Within r2SCAN, neutral V$_\text{Ba}$ in monoclinic Ba1 P3 Pt2 [P2$_1$/c] (μ_Ba at the Ba-rich limit) is found to have an E$_{form}$ of 4.42 eV.